- U4O8Br3Cl, sheet: HSE06 (remark: doubtful: it includes the strain energy of another functional's geometry) mixing energy relative to isostructural UO2Br and UO2Cl sheets 0.134 meV/atom
- U2O4BrCl, sheet: optB86b-vdW+U+SOC (remark: doubtful: it includes the strain energy of another functional's geometry) mixing energy relative to isostructural UO2Br and UO2Cl sheets -0.375 meV/atom
- U4O8BrCl3, sheet: HSE06 (remark: doubtful: it includes the strain energy of another functional's geometry) mixing energy relative to isostructural UO2Br and UO2Cl sheets 0.082 meV/atom